{"formula": "KBaZn2Ge2", "sg": "P-3m1", "xc": "r2SCAN meta-GGA", "formation energy [eV per atom]": -0.34}
{"formula": "Cu2PbSiS4", "sg": "Ama2, No. 40", "xc": "r2SCAN meta-GGA", "volume [Å³ per atom]": 20.1}
{"formula": "KAsO3", "sg": "Pbcn, No. 60", "xc": "G0W0 from r2SCAN, before the exciton", "theoretical band gap by G0W0, before the exciton [eV]": 6.82}
{"formula": "Eu2Sr2Sb2O", "sg": "I4/mmm, No. 139", "xc": "r2SCAN meta-GGA", "theoretical band gap [eV]": 0.00}